Crystal; Case; Functional; Remark; Result
Ga (010)/single-layer GeS; -; r2SCAN+rVV10 with HSE06 band edges; "the sheet didn't stay whole; this method failed a lab check: a barrier's change between two contacts, against spectra"; "barrier height Φ_Bn 0.961 eV; barrier height Φ_Bp 1.438 eV"
Sn in place of Si at the interface of CoSi2(110) on Si(110); 1.59×10¹⁴ per cm²; HSE; "an idealized interface; the same calculation in r2SCAN failed its lab check"; ΔΦ_Bn (doped − undoped) -0.04 eV
Fm-3m Ca(111) on P63/mmc K3As(10-10); -; r2SCAN+rVV10 with HSE06 band edges; this method failed a lab check: a barrier's change between two metals on one substrate; "barrier height Φ_Bn 0.10 eV; barrier height Φ_Bp 0.63 eV"
β-Ga2O3/β-(Al0.625Ga0.375)2O3 (substrate: β-Ga2O3(010)); -; a dielectric-dependent hybrid + spin-orbit coupling; this method failed a lab check: barrier for holes; valence band offset of β-Ga2O3 with respect to β-(Al0.625Ga0.375)2O3 0.057 eV
PbTi3O7 (001) (P21/m) grown on TeO2 (110) (P41212); -; r2SCAN+rVV10 with HSE06 band edges; -; "valence band offset of PbTi3O7 with respect to TeO2 -0.12 eV; conduction band offset of PbTi3O7 with respect to TeO2 -0.96 eV"
Al0.875Ga0.125As0.375Sb0.625/Al0.3125Ga0.6875As0.6875Sb0.3125 on InP(001); -; HSE06 + spin-orbit coupling; -; "conduction band offset of Al0.3125Ga0.6875As0.6875Sb0.3125 with respect to Al0.875Ga0.125As0.375Sb0.625 -0.304 eV; valence band offset of Al0.875Ga0.125As0.375Sb0.625 with respect to Al0.3125Ga0.6875As0.6875Sb0.3125 -0.041 eV; calculated energy gap of Al0.875Ga0.125As0.375Sb0.625 1.407 eV; calculated energy gap of Al0.3125Ga0.6875As0.6875Sb0.3125 1.062 eV"
Eu on β-Ga2O3(100); -; r²SCAN; -; areal energy density of the interface -4.30 J/m²
Al (100) (Fm-3m)/Na3OCl (100) (Pm-3m); -; r2SCAN+rVV10 with HSE06 band edges; this method failed a lab check: a barrier's change between two metals on one substrate; "barrier height Φ_Bn -0.07 eV; barrier height Φ_Bp 3.73 eV"
TiAl on 6H-SiC(0001); -; r²SCAN; -; areal energy density of the interface 0.70 J/m²
Cu2ZnGeS4 (001) (I-42m) with a LaTe (100) (Fm-3m) overlayer; -; r2SCAN+rVV10; this method failed a lab check: work of separation; interfacial work of separation 1.50 J/m²
Si3N4 (10-10) (P63/m) with a Pd (100) (Fm-3m) overlayer; -; r2SCAN+rVV10; -; "shortest distance across the interface 2.04 angstrom; interfacial dipole -1.31 eV"
V2AlC/4H-SiC (000-1) stack; -; r2SCAN with HSE06 band edges; this method failed its lab check; "barrier height Φ_Bn 0.84 eV; barrier height Φ_Bp 2.30 eV"